Calculated properties

rev-vdW-DF2//r2SCAN+rVV10 run on amorphous SiO2 surface bearing 4.1 OH groups per nm², reaction OH* + FC6H4NH2 → C6H5FN* + H2O, surface cell area 1.45 nm² (remark: r2SCAN+rVV10 missed its lab check on barriers; one patch of a glass that a learned potential made; the slab has a lower form) finished: activation barrier (from the adsorbed state) = 1.58 eV, transition-state energy (relative to the separated reactants) = 0.51 eV
rev-vdW-DF2//r2SCAN+rVV10 run on Si(100)-(2×1) surface with every surface dimer terminated by one Cl per atom, etch step (*Si)SiCl3 → *SiCl + SiCl2(g) (SiCl2 leaving; once the site has reacted with 2 Cl2), 1.18 nm² supercell (remark: r2SCAN+rVV10 missed its lab check on barriers; includes the strain of a crowded layer) finished: activation barrier = 0.72 eV, reverse barrier (from the adsorbed products) = 0.30 eV, overall barrier (largest rise from any state to a later one, desorption included) = 0.72 eV